Simulation summary

[HSE06] Ba2In5P5 (space group Pnma), O on P's site, site 4c at 0.38 0.25 0.51: (1+/1−) CTL above the VBM = 0.45 eV, (1+/1−) CTL below the CBM = 0.40 eV
[r2SCAN+rVV10 with HSE06 band edges] copper cadmium aluminum telluride CuCdAlTe3 (space group No. 8), vanadium-for-Cu substitution, in the growth regime where the defect forms most readily: defect formation energy ΔH_D,q (q = +2, E_F = E_V) = 1.20 eV, defect formation energy ΔH_D,q (q = +1, E_F = E_V) = 1.06 eV, defect formation energy ΔH_D,q (q = 0, E_F = E_V) = 2.22 eV, defect formation energy ΔH_D,q (q = -1, E_F = E_V) = 4.09 eV
[r²SCAN] skutterudite rhodium triphosphide, (2 1 1) surface, top layer 2 Rh, then P: WF = 4.3 eV
[DD-RSH-CAM] La2MgZnTe5 (space group Cmc21), N on Te's site, site 4a at 0 0.29 0.02 (remark: further charges may be stable): (1+/1−) CTL above the VBM = 0.16 eV, (1+/1−) CTL below the CBM = 1.24 eV
[r²SCAN] γ-SnCu3, (1 1 1) surface, top layer a half-occupied layer of Cu, then Cu and Sn: mean of the two principal surface stresses (tension positive) = 1.3 N/m
[r2SCAN+rVV10] PbGd2Br2 (space group P-3m1): E above hull = 43 meV/atom, cohesive energy of the solid = 4.37 eV/atom, mass per unit volume = 7.05 g/cm3, SOC-corrected formation energy = -1.458 eV/atom
[r²SCAN] Sr-Mg-In compound Sr3Mg2In (space group No. 164), (11-20) surface, top layer Sr3Mg2In, then Sr3Mg2In: E_surf = 0.5 J m-2
[r2SCAN+rVV10] Ge3As2Te6 (space group No. 166), (0001) surface, top layer Te, then As: E_surf = 0.2 J m-2
[HSE06] titanium niobium oxide TiNb3O6 (space group No. 148), Cl-for-O substitution, site (0.08, 0.24, 0.17), multiplicity 18, Wyckoff letter f: (1+/0) CTL above the VBM = 1.01 eV, (1+/0) CTL below the CBM = 0.35 eV
[r2SCAN+U] Sr2MnP3O11 (space group No. 14), (0 0 1) surface, top layer a half-occupied layer of O, then a half-occupied layer of O and P, from the bulk band edges: ionisation energy = 7.8 eV
[HSE06] monoclinic hafnia, C-for-O substitution paired with a Mg-for-Hf substitution (remark: the host may rearrange around C_O–Mg_Hf(+4); C_O–Mg_Hf(+4) may not be converged): (4+/2+) CTL above the VBM = 2.43 eV, (4+/2+) CTL below the CBM = 3.26 eV
[r2SCAN+rVV10] rhombohedral Bi (space group R-3m), (01-12) surface, ending in Bi over Bi: WF = 4.1 eV; vs measured: Bi (A7, R-3m): work function = 4.36 eV (photoelectric)
[r2SCAN+U+rVV10] MnSeO4·5H2O (space group P-1), (100) surface, ending in O over H and SeO2H2: average surface energy = 0.40 J m-2, mean tensile surface stress averaged over in-plane directions = 0.2 N/m
[r²SCAN] Ta-Nb compound TaNb4 (space group No. 87), (1 1 0) surface, top layer Nb, then Nb and Ta: mean of the two principal surface stresses (tension positive) = 2.7 N/m
[HSE06] weberite-type TaLa3O7, (1 0 1) surface, top layer a half-occupied layer of O, then O and O, from the bulk band edges: E_vac − E_CBM = 1.7 eV
[r²SCAN] B2 AgMg (space group No. 221), (1 1 1) surface, top layer Ag, then Mg: WF = 3.9 eV
[r²SCAN] zinc iron iridium oxide ZnFeIrO6 (space group No. 163), (0001) surface, top layer 3 O, then FeIr, from the bulk band edges: ionisation energy = 8.1 eV
[r²SCAN] cesium hexafluoroaurate (space group No. 148), (10-10) surface, top layer F, then a half-occupied layer of F and F, from the bulk band edges: ionisation energy = 9.3 eV
[HSE06] Hf2ON2 (space group No. 139), O vacancy (remark: further charges may be stable): (1+/0) CTL above the VBM = 1.68 eV, (1+/0) CTL below the CBM = 1.35 eV
[r2SCAN+rVV10] InSb2Te4 (space group No. 166), (10-110) surface, top layer Te, then Sb: E_surf = 0.3 J m-2
[HSE06] yttrium iridium oxide YIrO4 (space group No. 14), (0 0 1) surface, top layer O, then Y, from the bulk band edges: E_vac − E_CBM = 4.3 eV
[r²SCAN] Pd5SbAs (space group P4/mmm), (100) surface, ending in half a plane of Pd2Sb over Pd3As: out-of-plane displacement of outer palladium atoms (positive away from the slab centre) = -0.17 Å, out-of-plane displacement of outer antimony atoms (positive away from the slab centre) = -0.10 Å
[HSE06] Mg6MnS8 (space group Fm-3m), (100) surface, ending in S over Mg4S2, from the bulk band edges: ionisation energy = 6.0 eV
[HSE06] praseodymium oxybromide (space group No. 129), Pr self-interstitial (remark: 4f levels left out): (3+/2+) CTL above the VBM = 2.52 eV, (3+/2+) CTL below the CBM = 3.01 eV, (2+/1+) CTL above the VBM = 3.39 eV, (2+/1+) CTL below the CBM = 2.14 eV, (1+/0) CTL above the VBM = 3.95 eV, (1+/0) CTL below the CBM = 1.58 eV